Ru(CH3)(CO)(ads) → Ru(CO)(ads) + CH3(ads) on Ru(0001) was studied in optB88-vdW//rev-vdW-DF2 (remark: this method puts whole depositions too far uphill), where its reaction energy at infinite separation of the adsorbed species equals 0.11 eV.

Within r2SCAN ΔSCF on r2SCAN+rVV10 geometries, a C atom (bonded to 2 N, and to Hf of the surface) of intact adsorbed 1,3-dimethylimidazol-2-ylidene on amorphous HfO2 with 6.7 OH per nm² (coverage 0.84 per nm²) (remark: not checked against measurements; one small patch, and a learned potential made the glass) is found to have a core-level C 1s binding-energy shift (relative to C bonded to 2 N in gaseous IMe) of 0.19 eV, an initial-state part of the C 1s shift (relative to C bonded to 2 N in gaseous IMe) of 1.39 eV and a final-state (screening) part of the C 1s shift (relative to C bonded to 2 N in gaseous IMe) of -1.20 eV.

Within ωB97M-V without VV10//ωB97X-D3(BJ), gaseous PtI (name: platinum monoiodide) is found to have a dipole moment μ of 3.40 D.

Ag substituting for Ru at the Σ3 (112)[1-10] symmetric tilt grain boundary in CsCl-type RuAl (2.29 solute atoms per nm²) was studied in r2SCAN meta-GGA (remark: the solute's site lies off the boundary plane), where its minimum Ag-Al internuclear distance equals 2.66 Å, its minimum Ag-Ru internuclear distance equals 2.97 Å, its Bader-analysis charge state of the silver solute (negative = electrons gained) equals -0.99 e and its expansion normal to the boundary relative to the clean boundary equals 0.06 Å.

The band of the antisymmetric stretch of H bonded to two Ga (mixed with the symmetric stretch of H bonded to two Ga; one mode per cell) at the reacting site after the step H2O(g) → OH* + H* (at an adatom and the nearest rest atom (bare Ga and bare Ga)) on clean GaN(0001)-2×2 with Ga adatoms (1.0 nm² cell) was studied in rev-vdW-DF2 (remark: the product may have lower forms), where its harmonic normal-mode frequency equals 1365 1/cm.

Within DFT (PBEsol), BaTiO3 perovskite (-2% biaxial strain in the (110) film plane, Amm2 symmetry, axes of the pseudocubic cell with a ≤ b) (remark: not checked against measurements; the cell is polar, so this may be a frozen ferroelectric's response) is found to have a P_ionic from formal oxidation states of 20.3 μC/cm2.

Within HSE06 on r2SCAN geometries, a Ga atom (neighbours O at 1.90, 1.93, 1.97, 2.00 and 2.13 Å; H at 1.78 Å; nearest metal Ga at 2.75 Å; 1.78 Å from the defect) at interstitial H (charge 0; as H on metal; nearest metals Ga at 1.8 Å, Ga at 2.5 Å, Zn at 2.7 Å, Zn at 3.1 Å and Zn at 3.3 Å) in amorphous In-Ga-Zn-O (In:Ga:Zn = 1:3:6) (remark: a learned potential made the glass; this form is never the stable one in HSE06) is found to have a s-orbital spin population in the atom's PAW sphere of -0.015 electrons, an atomic p spin population (PAW sphere) of 0.004 electrons and a d-projected spin population within the atomic PAW sphere of 0.035 electrons.

Within r2SCAN+rVV10, one NH3 molecule in amorphous SiO2 of ordinary density, built by bond switching (at one cell's bottleneck, in a ring of 7 Si and 7 O atoms, centred 2.23 Å from the nearest atom of the undisturbed glass, closest contact H to O 1.87 Å, at the transition state) (remark: the glass is a bond-switching model; a lower path may be missing) is found to have a harmonic vibrational frequency of the guest's 7th highest mode with the glass atoms frozen of 650 1/cm, a harmonic vibrational frequency of the guest's 8th highest mode with the glass atoms frozen of 450 1/cm, a harmonic vibrational frequency of the guest's 9th highest mode with the glass atoms frozen of 350 1/cm, a harmonic vibrational frequency of the guest's 10th highest mode with the glass atoms frozen of 280 1/cm and a harmonic vibrational frequency of the guest's 11th highest mode with the glass atoms frozen of 190 1/cm.

Within r2SCAN + harmonic transition-state theory, a regular Al–O linkage near the interface of an amorphous Al2O3 film on a bixbyite In2O3(001) surface (2.0 Å into the amorphous Al2O3 from interface 2, total charge 0, reaction: Al-O + H2 → Al-H + H-O) (remark: one path at one site in one model; may include a change elsewhere in the stack; an end point may not be fully relaxed; the path dips below its start; only H's modes are counted, with one too many at the saddle; no tunnelling; not checked against measurements) is found to have a kf,H/kf,D at 125 °C of 2.1 and a kf,H/kf,D at 400 °C of 1.6.

Within optB88-vdW//rev-vdW-DF2, Cl transfer from Al(CH3CH(CH2)CH3)3Cl* to the Al/Rh-terminated RhAl(110) surface to give Al(CH3CH(CH2)CH3)3* and Cl* (remark: this method puts whole depositions too far uphill) is found to have a reaction energy at infinite separation of the adsorbed species of -0.25 eV.

Within r2SCAN+rVV10, wurtzite ZnO with Ge on 4.17% of the cation sites and compensating vacancies on 4.17% of the cation sites (stress-free, one quasi-random Zn44Ge2O48 cell, single domain) (remark: this method missed its lab check) is found to have a d33 of 13.9 pm/V, a d31 of -6.9 pm/V, a d15 of -14.6 pm/V and a d33,f (clamped film, along c) of 6.86 pm/V.

Within LAK on r2SCAN geometries, an O atom (bonded to 2 In and 2 Zn; 3.37 Å from the defect) at an O vacancy holding one H (charge +1; as H on metal; the missing O was bonded to 1 In and 3 Zn; nearest metals Zn at 1.9 Å, Zn at 2.0 Å, Zn at 2.1 Å, Zn at 2.7 Å and In at 3.0 Å) in amorphous InZnO_x (In/Zn = 1/1) (remark: such values missed their lab check; a learned potential made the glass; includes a lasting rearrangement of the glass; the sign means little, as η is near 1) is found to have a ¹⁷O quadrupole coupling constant (C_Q) of -0.93 MHz.